First-principles data

Crystal	Space group	Method	Density ρ [g cm⁻³]	Decomposition energy ΔE_d (compound minus competing phases) [meV/atom]	Cohesive energy of the solid [eV per atom]
Na2CdTe2	Ibam, orthorhombic	DFT-r2SCAN	4.35	27	2.44